PBE0-1/3 predicts that neutral interstitial Al (Alᵢ) in barium aluminum sulfide (BaAl₂S₄) [P4/nbm, tetragonal] (28-atom cell) has a calculated gap between filled and empty levels of 2.290 eV, a net spin moment of the cell of 1 μB and a largest spin moment on one atom of 0.431 μB.

HSEsol gives Ag substituting for Mg (site 2 of 6) in Mg3ZnO4 [R3m] (16.7% Ag) a calculated gap between filled and empty levels of 1.711 eV, a net spin moment of the cell of 1 μB and a largest spin moment on one atom of 0.409 μB.

hybrid DFT (HSE06) gives a neutral O vacancy (V_O) in titanium gallium oxide (Ti₆Ga₂O) [Fm3̄m, cubic] (36-atom cell) a calculated gap between filled and empty levels of 0.000 eV.

BEEF-vdW predicts that an Al dopant on a Hg site (Al_Hg) (next to 2 Se and 2 Te) in CdHgSeTe [P2, monoclinic] (1 in 6) has a calculated gap between filled and empty levels of 0.000 eV.

hybrid DFT (HSE06) gives a Ce dopant on a Sr site (Ce_Sr) (4-fold site) in strontium hafnium oxide (SrHfO₃) [Cmcm, orthorhombic] (1 in 8) a calculated gap between filled and empty levels of 0.000 eV.

RS-DDH predicts that a neutral Al vacancy (V_Al) in AlB₃N₄ [P4̄3m, cubic] (64-atom cell) has a calculated gap between filled and empty levels of 2.581 eV, a net spin moment of the cell of 3 μB and a largest spin moment on one atom of 0.498 μB.

hybrid DFT (HSE06) gives Ba3SnO [Imma] a calculated gap between filled and empty levels of 0.000 eV.

DFT (r2SCAN) predicts that a H dopant on an O site (H_O) in scheelite-type YVO₄ [I4₁/a, tetragonal] (12.5% H) has a calculated gap between filled and empty levels of 0.799 eV.

LDA+U gives a Ni dopant on an In site (Ni_In) (site 2 of 2) in gamma-InSe [R3m, rhombohedral] (1 in 14) (remark: doubtful: the moment doesn't fit the electron count, so bands are partly filled on this k-mesh) a calculated gap between filled and empty levels of 0.000 eV.

DSH gives an Au dopant on a Ga site (Au_Ga) in 2H beta-GaSe (1 in 16) (remark: doubtful: the step to a band edge, which was taken from another method's bands, may not hold here) a calculated gap between filled and empty levels of 0.746 eV.

r²SCAN+rVV10 gives a neutral Mn vacancy (V_Mn) in Sr₂MnSi₂O₇ melilite (48-atom cell) a calculated gap between filled and empty levels of 0.697 eV.

DFT (r2SCAN) predicts that lead tin selenide (PbSnSe₂) [P1̄, triclinic] has a calculated gap between filled and empty levels of 0.000 eV.

PBE0 predicts that Mo₂VSe₂Te₄ [P3m1, trigonal] has a calculated gap between filled and empty levels of 0.000 eV and a largest spin moment on one atom of 1.267 μB.

hybrid DFT (HSE06) predicts that a Ga dopant on an Al site (Ga_Al) in yttrium aluminum carbide (Y₃AlC) [Pm3̄m, cubic] (1 in 8) has a calculated gap between filled and empty levels of 0.000 eV.

DD-RSH-CAM predicts that a Bi dopant on a Ge site (Bi_Ge) in Ge₃Si₃N₈ [R3, rhombohedral] (1 in 6) has a calculated gap between filled and empty levels of 1.734 eV, a net spin moment of the cell of 1 μB and a largest spin moment on one atom of 0.264 μB.

hybrid DFT (HSE06) gives a N dopant on an As site (N_As) in SC16 GaAs (1 in 16) a calculated gap between filled and empty levels of 0.000 eV.

hybrid DFT (HSE06) gives a Nb dopant on a Cu site (Nb_Cu) (site 2 of 2) in kesterite Cu₂ZnGeTe₄ (1 in 8) (remark: doubtful: the moment doesn't fit the electron count, so bands are partly filled on this k-mesh) a calculated gap between filled and empty levels of 0.000 eV, a net spin moment of the cell of 1.75 μB and a largest spin moment on one atom of 1.211 μB.

hybrid DFT (HSE06) predicts that Li substituting for Si (site 5 of 5) in SiC [P3m1] (1 in 35) has a calculated gap between filled and empty levels of 1.208 eV, a net spin moment of the cell of 3 μB and a largest spin moment on one atom of 0.311 μB.

r²SCAN+D4 gives neutral interstitial As (Asᵢ) in In₂Al₂AsSb₃ [P1, triclinic] (32-atom cell) a calculated gap between filled and empty levels of 0.334 eV.

hybrid DFT (HSE06) gives a Rb dopant on a Cs site (Rb_Cs) in double perovskite Cs₂NaCeCl₆ (1 in 8) a calculated gap between filled and empty levels of 4.811 eV, a net spin moment of the cell of 4 μB and a largest spin moment on one atom of 0.975 μB.

DD-RSH-CAM predicts that V substituting for Sn in BeAg2SnS4 [I-4] (1 in 4) has a calculated gap between filled and empty levels of 1.873 eV, a net spin moment of the cell of 1 μB and a largest spin moment on one atom of 1.162 μB.

HSE12s gives O substituting for F (site 3 of 3) in VB2F8 [C2/m] (12.5% O) a calculated gap between filled and empty levels of 4.862 eV, a net spin moment of the cell of 2 μB and a largest spin moment on one atom of 1.604 μB.

DD-RSH-CAM gives a neutral Na vacancy (V_Na) (site 1 of 2) in Na₂MnGeO₄ [Pc, monoclinic] (32-atom cell) a calculated gap between filled and empty levels of 2.700 eV, a net spin moment of the cell of 19 μB and a largest spin moment on one atom of 4.343 μB.

hybrid DFT (HSE06) gives a Si dopant on a Sn site (Si_Sn) in Ca₄ZnSn₂ intermetallic [R3̄m, rhombohedral] (1 in 8) a calculated gap between filled and empty levels of 0.000 eV.